Simulation summary

H_i near the SiO2/Si0.75Ge0.25(110) interface, Si0.75Ge0.25 coherently strained to Si (host a-SiO2, depth from interface 1: 0.4 Å, bonded neighbors: 1 Si at q = +1, 1 Si at q = -1) was studied in HISS (remark: one site in one model; a metastable level in HSE06; its rebonding leaves an atom further out short of a bond; the same calculation in HSE06 missed its lab check), where its transition level above valence band of Si0.75Ge0.25 (0/-1) equals 0.23 eV.